formula & space group & method & calculated electronic band gap [eV] \\
\hline
Sc2(CN2)3 & R-3c & HSE06 & 4.65 \\
YInS2 & R-3m & DD-r2SCANH with spin-orbit coupling & 1.79 \\
mercury molybdenum selenide HgMo₃Se₆ & C2/m & r2SCAN+rVV10 & 1.01 \\
lanthanum copper oxide LaCuO₂ & Pnma & DD-r2SCANH with spin-orbit coupling & 3.84 \\